First-principles data

At the r²SCAN level, Sc3Ni2Al4 (P-6) shows a bulk modulus of 106 GPa.